Simulation summary

DFT (r2SCAN) predicts that an In<sub>Cu</sub> center (site 1 of 2) in triclinic Cu<sub>3</sub>Nb<sub>2</sub>O<sub>8</sub> (P-1) (site fraction 1/6) (remark: not the ground state) has an a-axis length of 5.228 Å, a unit cell dimension b of 5.590 Å, a cell parameter along the c axis of 6.015 Å, a mean dopant-site bond length (CN = 4) of 2.088 Å and a lattice volume change on a per-atom basis of 0.565 %. DFT (r2SCAN) predicts that In substituting for Zn in MgZnS2 (P-4m2) (1 in 8) has an a-axis length of 3.944 Å, a cell parameter along the c axis of 5.577 Å, a mean dopant-site bond length (CN = 4) of 2.659 Å and a lattice volume change on a per-atom basis of 2.821 %.